Computed values

With r2SCAN+rVV10, we obtain for Ba2Pt2Sb (space group C2/c, No. 15) a mean Ba Bader volume of 25.4 Å³, a mean Pt Bader volume of 26.7 Å³ and a mean Sb Bader volume of 29.9 Å³.
With r2SCAN, we obtain for YScCu4 (space group Immm, No. 71) a mean Y Bader volume of 15.2 Å³, a mean Sc Bader volume of 11.7 Å³ and a mean Cu Bader volume of 18.6 Å³.
Calculations on Tl2AgSrCl5 (space group Cmc2_1, No. 36) with r2SCAN+rVV10 yield a mean Tl Bader volume of 30.1 Å³, a mean Ag Bader volume of 21.8 Å³, a mean Sr Bader volume of 18.6 Å³ and a mean Cl Bader volume of 30.5 Å³.
Calculations on Ti4Ni3Pd (space group R-3m, No. 166) with r2SCAN yield a mean Ti Bader volume of 10.4 Å³, a mean Ni Bader volume of 16.8 Å³ and a mean Pd Bader volume of 20.1 Å³.
With r2SCAN, we obtain for ZrTa4Nb5 (space group P4/mmm, No. 123) a mean Zr Bader volume of 17.4 Å³, a mean Ta Bader volume of 18.9 Å³ and a mean Nb Bader volume of 18.3 Å³.
Calculations on CaY2ZrAs4 (space group P2/m, No. 10) with r2SCAN yield a mean Ca Bader volume of 13.1 Å³, a mean Y Bader volume of 15.6 Å³, a mean Zr Bader volume of 15.1 Å³ and a mean As Bader volume of 32.6 Å³.
Calculations on Hf2NiZn (space group P4/mmm) with r2SCAN yield a mean Hf Bader volume of 15.4 Å³, a mean Ni Bader volume of 17.7 Å³ and a mean Zn Bader volume of 18.5 Å³.
Calculations on AgCuRuF6 (space group P42nm) with r2SCAN yield a mean Ag Bader volume of 18.2 Å³, a mean Cu Bader volume of 11.2 Å³, a mean Ru Bader volume of 11.6 Å³ and a mean F Bader volume of 13.6 Å³.
With r2SCAN, we obtain for Cs5PaF9 (space group Cmc2_1, No. 36) a mean Cs Bader volume of 34.6 Å³, a mean Pa Bader volume of 16.2 Å³ and a mean F Bader volume of 16.3 Å³.
With r2SCAN, we obtain for TlInO3 (space group R-3, No. 148) a mean Tl Bader volume of 16.1 Å³, a mean In Bader volume of 12.1 Å³ and a mean O Bader volume of 13.2 Å³.
Calculations on Au5Zn2Al2 (space group C2/m, No. 12) with r2SCAN yield a mean Au Bader volume of 22.9 Å³, a mean Zn Bader volume of 11.2 Å³ and a mean Al Bader volume of 6.6 Å³.
Calculations on Mg6CrVO8 (space group P4/mmm, No. 123) with r2SCAN+U yield a mean Mg Bader volume of 4.5 Å³, a mean Cr Bader volume of 9.0 Å³, a mean V Bader volume of 9.4 Å³ and a mean O Bader volume of 13.5 Å³.
With r2SCAN, we obtain for ZnInF5 (space group C2/c, No. 15) a mean Zn Bader volume of 8.7 Å³, a mean In Bader volume of 11.0 Å³ and a mean F Bader volume of 14.8 Å³.
Calculations on Zr2FeGe (space group P2_1/m, No. 11) with r2SCAN yield a mean Zr Bader volume of 15.6 Å³, a mean Fe Bader volume of 18.9 Å³ and a mean Ge Bader volume of 22.9 Å³.
With r2SCAN+rVV10, we obtain for TlTmCdCl6 (space group P-31c, No. 163) a mean Tl Bader volume of 32.6 Å³, a mean Tm Bader volume of 13.8 Å³, a mean Cd Bader volume of 15.9 Å³ and a mean Cl Bader volume of 33.2 Å³.
With r2SCAN, we obtain for CaPd3Sn (space group Cmcm, No. 63) a mean Ca Bader volume of 14.2 Å³, a mean Pd Bader volume of 21.2 Å³ and a mean Sn Bader volume of 19.6 Å³.
Calculations on K3WS4 (space group Pnma, No. 62) with r2SCAN+rVV10 yield a mean K Bader volume of 21.6 Å³, a mean W Bader volume of 16.3 Å³ and a mean S Bader volume of 35.7 Å³.
With r2SCAN, we obtain for V7Sn (space group I4/mmm, No. 139) a mean V Bader volume of 13.3 Å³ and a mean Sn Bader volume of 22.6 Å³.
With r2SCAN, we obtain for KPbHF6 (space group P1) a mean K Bader volume of 20.2 Å³, a mean Pb Bader volume of 13.4 Å³, a mean H Bader volume of 0.8 Å³ and a mean F Bader volume of 16.3 Å³.
Calculations on AgPuF6 (space group P-31c, No. 163) with r2SCAN+U yield a mean Ag Bader volume of 19.0 Å³, a mean Pu Bader volume of 15.1 Å³ and a mean F Bader volume of 17.2 Å³.
With r2SCAN, we obtain for Ti2Nb4Al3C3 (space group C2/c, No. 15) a mean Ti Bader volume of 9.9 Å³, a mean Nb Bader volume of 14.8 Å³, a mean Al Bader volume of 19.3 Å³ and a mean C Bader volume of 11.5 Å³.
Calculations on Y11Co4Zn9 (space group Cmmm, No. 65) with r2SCAN yield a mean Y Bader volume of 17.0 Å³, a mean Co Bader volume of 21.9 Å³ and a mean Zn Bader volume of 25.8 Å³.
With r2SCAN, we obtain for SrPdPtGe2 (space group P4/nmm) a mean Sr Bader volume of 17.8 Å³, a mean Pd Bader volume of 20.9 Å³, a mean Pt Bader volume of 25.0 Å³ and a mean Ge Bader volume of 17.4 Å³.
Calculations on K2La(NO3)5·2H2O (space group Fdd2, No. 43) with r2SCAN yield a mean K Bader volume of 20.5 Å³, a mean La Bader volume of 17.3 Å³, a mean N Bader volume of 5.8 Å³, a mean H Bader volume of 1.9 Å³ and a mean O Bader volume of 15.6 Å³.